According to MACE-MPA-0 (machine-learned potential), SrBa2S3 in Immm has a lowest optical phonon at the zone centre (negative if imaginary) of 75.86 cm⁻¹.
At the r2SCAN+D3(BJ)-ATM+SOC level, Al2Au2CaSr in P-3m1 shows a formation energy of -0.67 eV/atom.
According to r2SCAN+SOC, AlCd2Ca3 in P4/mmm has a volume of 27.0 Å³/atom.
According to PBEsol+DMFT, CdI2-type titanium(IV) telluride has a largest lasting moment of a d shell in the paramagnet of 0.115 μB, a largest instantaneous moment of a d shell of 1.539 μB and a mass enhancement of the quasiparticles of 1.161.
According to LAK, AuY2Mg in P4/mmm has a density of states within about 0.2 eV of the Fermi level of 0.684 states/eV per atom and a mean Fermi velocity of 4.278 10⁵ m/s.
At the r²SCAN level, ordered TaGe0.5Si1.5 in C2 shows a density of 9.587 g/cm³, a mean distance to the nearest neighbour of 2.549 Å, a lattice constant a of 4.813 Å, a lattice constant b of 8.627 Å, a lattice constant c of 4.951 Å and a β of the conventional cell of 119.1 °.
According to r²SCAN, Cd3MgSeTe3 in Pmm2 (+2% uniaxial deformation along [010], cell otherwise fixed) (remark: without LO-TO splitting) has a highest zone-center phonon frequency of 258 cm-1.
At the HSE06 level, SrCa3Ag6Al2 in R3m shows a volume of 22.7 Å³/atom.
At the BEEF-vdW level, ZnSrSb in P6_3/mmc shows a density of states within about 0.2 eV of the Fermi level of 0.768 states/eV per atom.
At the r²SCAN level, Sc3Hf2AlRh6 in Immm (-1.2% biaxial strain in the (010) plane) shows a longest distance from Al to its first shell of neighbours of 2.772 Å and a strain normal to the (010) plane of 2.266 %.
At the WC level, BiHgAs in R3m (lattice fixed to that of HgSbAs) shows a density of states within about 0.2 eV of the Fermi level of 0.402 states/eV per atom and a mean Fermi velocity of 9.056 10⁵ m/s.
At the PBEsol level, WPd2 in Immm shows a volume of 14.6 Å³/atom.
According to SevenNet-0 (machine-learned potential), PdRh2Si2 in P4/mbm has a volume of 13.8 Å³/atom.
According to PBEsol+D3(BJ), GaBi (gallium bismide) in Fm-3m has a density of states within about 0.2 eV of the Fermi level of 0.537 states/eV per atom and a mean Fermi velocity of 12.88 10⁵ m/s.
At the r2SCAN+D3(BJ)-ATM level, Cu2LuLaO2Se2 in P4mm shows a mean electron effective mass of 0.27 m_e.
At the PBEsol level, Sn2Ge2STe3 in R3m ((0001) biaxial strain, ε = -1.5%) shows a lowest optical phonon at the zone centre (negative if imaginary) of 45.28 cm⁻¹, a mean lattice thermal conductivity at 300 K of 1.269 W/(m K), a lattice thermal conductivity across the c axis at 300 K of 1.368 W/(m K), a lattice thermal conductivity along the c axis at 300 K of 1.070 W/(m K) and a mean lattice thermal conductivity at 300 K with a single isotope of each element of 1.276 W/(m K).
At the SevenNet-l3i5+D3(BJ) (machine-learned potential) level, YBa2O3F in P4/nmm shows an elastic constant C44 of 26.25 GPa, a Poisson's ratio (Hill average) of 0.309, a longitudinal speed of sound in a polycrystal of 4.734 km/s, a transverse speed of sound in a polycrystal of 2.491 km/s and an elastic Debye temperature of 310.9 K.
At the r2SCAN+SOC level, La2InGe in Amm2 shows a formation energy of -0.79 eV/atom.
According to B1WC, Al2In2PAs3 in R3m has a calculated smallest direct gap of 1.646 eV.
According to LDA, AlAu2Mg in P6_3/mmc has a density of states within about 0.2 eV of the Fermi level of 0.206 states/eV per atom.
According to BLYP+D3, Cs2PoI6 in I4/m (+4.5% biaxial strain in the (001) plane, other dimensions held) (remark: doubtful) has an energy relative to the unstrained cell of 21.70 meV/atom and a mean in-plane stress, positive in tension of 1.349 GPa.
According to PBEsol, Ru2CaSb2 in I4/mmm has a lowest optical phonon at the zone centre (negative if imaginary) of 100.8 cm⁻¹, a resistivity from phonons at 300 K (in the basal plane) of 32.07 μΩ cm, a resistivity from phonons at 300 K (along c) of 16.45 μΩ cm, an electron-phonon coupling constant λ of 0.260 and an electrons' mean free path at 300 K of 9.063 nm.
According to DD-RSH-CAM, Sr2NCl in R-3m (on the lattice of Ba2NCl) has a calculated smallest direct gap of 3.204 eV.
According to r2SCAN+D3(BJ), AgMgCsTe2 in Cmme (remark: without LO-TO splitting) has a highest zone-center phonon frequency of 297 cm-1.